{"formula": "amorphous In52Ga39Zn9 oxide", "xc": "r2SCAN+rVV10", "remark": "a learned potential made the glass", "dens. [g/cc]": 6.162, "modulus of elasticity in tension [GPa]": 106, "avg. CN of cations": 5.04, "mean bond length ⟨d⟩ [angstrom]": 2.047, "formation energy E_f [eV per atom]": -1.85}
{"formula": "amorphous Al61Si39 oxynitride with 32% N", "xc": "a learned potential", "dens. [g/cc]": 2.859, "number density of atoms [atoms/nm³]": 85.00, "cation coordination number (average)": 4.192}
{"formula": "amorphous ZrO2–La2O3–Al2O3 (56.1 mol% ZrO2, 22.3 mol% La2O3, 21.6 mol% Al2O3)", "xc": "DFT-r2SCAN", "remark": "a learned potential made the glass", "static relative permittivity": 18.9}
{"formula": "amorphous HfO2–BaO–Al2O3 (64.6 mol% HfO2, 31.2 mol% BaO, 4.2 mol% Al2O3)", "xc": "r2SCAN with HSE06's shift", "remark": "a learned potential made the glass", "calculated optical band gap Eg from the Tauc plot [eV]": 5.44, "n at 633 nm": 1.948}
{"formula": "amorphous TiO2–Ta2O5–HfO2 (88.5 mol% TiO2, 4.2 mol% Ta2O5, 7.3 mol% HfO2)", "xc": "DFT-r2SCAN", "remark": "a learned potential made the glass", "static relative permittivity": 28.9}
{"formula": "amorphous C54H10Si36 (density 2.649 g/cm³)", "xc": "r2SCAN+rVV10", "remark": "a learned potential made the glass", "modulus of elasticity in tension [GPa]": 260, "mean bond length ⟨d⟩ [angstrom]": 1.853, "formation energy E_f [eV per atom]": 0.259, "hydrostatic pressure [GPa]": -4.1}
{"formula": "amorphous HfO2–TiO2–Ta2O5 (69.8 mol% HfO2, 26 mol% TiO2, 4.2 mol% Ta2O5)", "xc": "r2SCAN with HSE06's shift", "remark": "a learned potential made the glass", "calculated optical band gap Eg from the Tauc plot [eV]": 4.40, "n at 633 nm": 2.153}
{"formula": "amorphous Al0.68Si0.2La0.12O1.33N0.18", "xc": "r2SCAN+rVV10", "remark": "a learned potential made the glass", "dens. [g/cc]": 3.571, "modulus of elasticity in tension [GPa]": 128, "avg. CN of cations": 4.68, "mean bond length ⟨d⟩ [angstrom]": 1.922, "formation energy E_f [eV per atom]": -2.98}